Computed values

rev-vdW-DF2 run on CaS3Ta (Cmcm, no. 63) finished: density ρ = 5.11 g/cm3, total DOS at the Fermi energy = 0.378 per eV per atom